First-principles data

* Ti3NSe (Cmcm): LDA average DOS within approximately ±0.2 eV of the Fermi level 0.685 states/eV per atom